Simulation summary

| Crystal | Symmetry | Case | Functional | Result |
|---|---|---|---|---|
| Se1 Zn1 | P4/nmm, No. 129 | carriers: both | PBEsol, with HSE06's band energies | hole mobility μh along the most favorable axis, calculated with full matrix elements 41 cm2/V·s; hole mobility perpendicular to the c axis in a tetragonal, trigonal or hexagonal crystal 41 cm2/V·s; c-axis hole mobility (tetragonal, trigonal or hexagonal crystal) 33 cm2/V·s; weighted hole mobility μ(m*_DOS/me)^(3/2) 22 cm2/V·s; hole transport relaxation time τh 18 fs; abs(S) at nh = 10¹⁸ cm⁻³ (same model) 450 uV/K |
| Be5 Cd1 Se6 | Cm, No. 8 | carriers: holes | PBEsol, with HSE06's band energies | hole mobility μh along the most favorable axis, calculated with full matrix elements 240 cm2/V·s; weighted hole mobility μ(m*_DOS/me)^(3/2) 67 cm2/V·s; hole transport relaxation time τh 48 fs; abs(S) at nh = 10¹⁸ cm⁻³ (same model) 400 uV/K; acoustic-phonon contribution to the hole resistivity, to the nearest 5% 5 %; valence-band DOS mass m*_DOS based on HSE06 band energies 0.60 m0 |
| TmZr2Pt2AgSn3 | P3m1 | carriers: holes | PBEsol, with HSE06's band energies | hole mobility μh along the most favorable axis, calculated with full matrix elements 160 cm2/V·s; hole mobility perpendicular to the c axis in a tetragonal, trigonal or hexagonal crystal 160 cm2/V·s; c-axis hole mobility (tetragonal, trigonal or hexagonal crystal) 26 cm2/V·s; weighted hole mobility μ(m*_DOS/me)^(3/2) 210 cm2/V·s; hole transport relaxation time τh 39 fs; abs(S) at nh = 10¹⁸ cm⁻³ (same model) 490 uV/K |
| As1 Cd2 P3 Si2 | C2, No. 5 | carriers: holes | PBEsol, with HSE06's band energies | hole mobility μh along the most favorable axis, calculated with full matrix elements 650 cm2/V·s; weighted hole mobility μ(m*_DOS/me)^(3/2) 100 cm2/V·s; hole transport relaxation time τh 86 fs; abs(S) at nh = 10¹⁸ cm⁻³ (same model) 340 uV/K; acoustic-phonon contribution to the hole resistivity, to the nearest 5% 10 %; valence-band DOS mass m*_DOS based on HSE06 band energies 0.41 m0 |